DFT results

crystal, space group, case, functional, remark, result
LuBiO4, P21/c, electrons, HSE06 with spin–orbit coupling, -, maximum PF/τ at 300 K 2.4 ×10¹⁰ W/(m K² s); maximum PF/τ at 600 K 6.5 ×10¹⁰ W/(m K² s); maximum PF/τ at 900 K 11 ×10¹⁰ W/(m K² s)
SrAg2SiSe4, "I222, orthorhombic", electrons in the conduction band, r2SCAN with spin–orbit coupling, "The undoped crystal's own electrons and holes change the coefficient by 10 μV/K or more up to 10¹⁸ per cm³ at 900 K, and the second set's often at heavier doping and lower temperature too. Those values hang on the gap, and on giving electrons and holes the same relaxation time. r2SCAN usually makes a gap too narrow. HSE06 gives these bands a gap of 0.97 eV", peak τ-scaled power factor σS²/τ at 300 K under the constraint abs(S) ≥ 100 μV K⁻¹ 2.1 ×10¹⁰ W/(m K² s); peak τ-scaled power factor σS²/τ at 600 K under the constraint abs(S) ≥ 100 μV K⁻¹ 6.0 ×10¹⁰ W/(m K² s); peak τ-scaled power factor σS²/τ at 900 K under the constraint abs(S) ≥ 100 μV K⁻¹ 19 ×10¹⁰ W/(m K² s)